First-principles data

r2SCAN meta-GGA predicts that a Zn atom (bonded to 5 O; 3.90 Å from the defect) at an O vacancy holding one H (charge -1; as H on metal; the missing O was bonded to 1 Ga and 3 Zn; nearest metals Zn at 2.0 Å, Ga at 2.2 Å, Zn at 2.5 Å, Zn at 2.5 Å and Zn at 2.7 Å) in low-density a-InGaZnO₄ model with ρ = 5.53 g·cm⁻³ (remark: such values missed their lab check; a learned potential made the glass; it may ionize in a larger cell; metals trap two of the electrons, and in HSE06 such forms are almost never as stable as charge +1) has a nuclear quadrupole coupling constant C_Q of ⁶⁷Zn of -27.1 MHz and a quadrupole asymmetry parameter η of 0.70. HSE06 on r2SCAN geometries predicts that a Zn atom (bonded to 4 O; 3.57 Å from the defect) at an O vacancy holding two H (charge 0; as two H on metals; the missing O was bonded to 1 In and 3 Zn; nearest metals Zn at 2.1 Å, Zn at 2.1 Å, Zn at 2.3 Å, In at 2.3 Å and Zn at 3.2 Å) in amorphous indium zinc oxide with an atomic In:Zn ratio of 1:3 (remark: such values missed their lab check; a learned potential made the glass; the sign means little, as η is near 1) has a nuclear quadrupole coupling constant C_Q of ⁶⁷Zn of -14.7 MHz. LAK on r2SCAN geometries predicts that a Zn atom (bonded to 4 O; to 5 O without the defect; 3.81 Å from the defect) at an O vacancy holding one H (charge +1; as H on metal; the missing O was bonded to 1 In and 3 Zn; nearest metals Zn at 1.7 Å, In at 2.2 Å, Zn at 2.4 Å, Zn at 2.5 Å and In at 3.3 Å) in amorphous indium zinc oxide with an atomic In:Zn ratio of 1:1 (remark: such values missed their lab check; a learned potential made the glass) has a nuclear quadrupole coupling constant C_Q of ⁶⁷Zn of 20.2 MHz. HSE06 on r2SCAN geometries predicts that a Zn atom (bonded to 4 O at 1.91 to 2.02 Å) (the higher in coupling of 2 such) in amorphous indium zinc oxide with an atomic In:Zn ratio of 1:2 (defect-free, melt-quenched sample 1) (remark: such values missed their lab check; a learned potential made the glass) has a nuclear quadrupole coupling constant C_Q of ⁶⁷Zn of 30.7 MHz. r2SCAN with semicore states predicts that a Zn atom (bonded to 5 O at 1.99 to 2.25 Å) in a-In–Ga–Zn–O with cation ratio In:Ga:Zn = 5:1:6 (defect-free, melt-quenched sample 4) (remark: such values missed their lab check; a learned potential made the glass) has a nuclear quadrupole coupling constant C_Q of ⁶⁷Zn of -16.0 MHz. HSE06 on r2SCAN geometries gives a Zn atom (bonded to 5 O at 1.94 to 2.46 Å) in a-In–Ga–Zn–O with cation ratio In:Ga:Zn = 1:1:4 (defect-free, melt-quenched sample 4) (remark: such values missed their lab check; a learned potential made the glass) a nuclear quadrupole coupling constant C_Q of ⁶⁷Zn of -24.4 MHz. HSE06 on r2SCAN geometries predicts that a Zn atom (bonded to 5 O; 3.31 Å from the defect) at an O vacancy holding two H (charge 0; as two H on metals; the missing O was bonded to 2 Ga and 2 Zn; nearest metals Ga at 1.9 Å, Zn at 2.3 Å, Zn at 2.7 Å, Zn at 3.0 Å and Ga at 3.0 Å) in amorphous Ga-Zn oxide (Ga:Zn = 1:1) (remark: such values missed their lab check; a learned potential made the glass) has a nuclear quadrupole coupling constant C_Q of ⁶⁷Zn of -14.0 MHz. HSE06 on r2SCAN geometries gives a Zn atom (bonded to 5 O; 2.29 Å from the defect) at an O vacancy holding one H (charge -1; as H on metal; the missing O was bonded to 2 In and 2 Zn; nearest metals In at 2.1 Å, Zn at 2.2 Å, Zn at 2.3 Å, In at 2.4 Å and In at 2.8 Å) in amorphous In-Ga-Zn oxide (In:Ga:Zn = 4:2:3) (remark: such values missed their lab check; a learned potential made the glass; it may ionize in a larger cell; metals trap two of the electrons, and in HSE06 such forms are almost never as stable as charge +1) a nuclear quadrupole coupling constant C_Q of ⁶⁷Zn of 21.3 MHz.